Compound, Symmetry, System, Method, Remark, Result
SrCoGa, P4/nmm, -, PBEsol+DMFT, -, largest paramagnetic-state d-shell local moment at long times 0.188 μB; largest instantaneous d-shell magnetic moment 1.396 μB; mass enhancement m*/m 1.271
Ti3S2Se2Te2, #156, -, HSE06+D3(BJ), -, atomic volume 20.9 A^3/atom
CaSc2In3, #10, -, GGA-PBEsol, -, density of states within about 0.4 eV of the Fermi energy 0.803 states/eV per atom; ω_max(Γ) of the simulation cell 227.1 cm^-1
Mg2LaAgF8, I4/mmm, -, TASK, -, hole eff. mass (directional harmonic avg.) 8.365 mₑ
Co7Al, #225, under uniaxial strain of -1.5% in the [001] direction, LDA, -, total magnetic moment per atom 1.16 μB/atom
HfV2TaC4, #25, -, r²SCAN, -, density of states within about 0.2 eV of the Fermi energy 0.393 states/eV per atom
CaPd2As2P2, #71, -, HSE, -, density of states within about 0.4 eV of the Fermi energy 0.126 states/eV per atom
GaAl3AsSb3, Amm2, at 4 GPa, r²SCAN, without LO-TO splitting, highest Γ-point phonon frequency 375 cm^-1